DFT results

PBE+D3(BJ) gives Mo4S3Se3Te2 in Pm a volume of 19.7 Å³/atom.
LDA predicts that the Ag-Al compound AgAl3 in Pm-3m has a volume of 16.0 Å³/atom.